First-principles data

Crystal	Symmetry	Functional	Energy of the lowest-lying plasmon mode for the most conducting or the mean polarization [eV]
Fe7Ni3	C2/m	r2SCAN, for the best-conducting or the mean polarisation	7.01